crystal  space group  method  E_form [eV atom⁻¹]
Cd2SnSSe2  I4mm  PET-OMat-S (machine-learned potential)  -0.45